Simulation summary

C3N3Ru2Ta4 [P-62m, #189] was studied in PBE (remark: doubtful), where its electronic density of states near the Fermi level (within about 0.4 eV) equals 0.548 states/eV per atom.

Within PBE, La2O6ScY [P3m1, #156] is found to have a computed bandgap of 3.27 eV.